{"formula": "Si(110) surface with all other sites capped by H", "case": "band of the Si-Cl stretch of Cl bonded to Si (mixed with the motion of the slab's own bonds; 2 modes per cell) at the reacting site after the step SiH2Cl2(g) → SiH2Cl* + Cl* (at two bonded surface atoms (bare Si and bare Si)), computational cell 1.3 nm² in area", "xc": "r2SCAN+rVV10", "remark": "not checked against measurements; this method's intensities are noisy on Si and Ge, and weak ones by twofold or more; the product may have lower forms", "IR intensity per cell with the field normal to the surface [km/mol]": 39}
{"formula": "amorphous SiO₂ with 4.1 OH/nm²", "case": "band of the rock of CH3 bonded to Si (the highest in wavenumber of 3 such; 2 modes per cell) at the reacting site before the step O-H* + O-SiMe2(NMe2)* → (O)2SiMe2* + HNMe2 (earlier: SiMe2(NMe2)2 binds at O-H and loses NMe2 as HNMe2), computational cell 1.5 nm² in area", "xc": "rev-vdW-DF2", "remark": "not checked against measurements; one small patch, and a learned potential made the glass", "IR intensity per cell with the field normal to the surface [km/mol]": 39}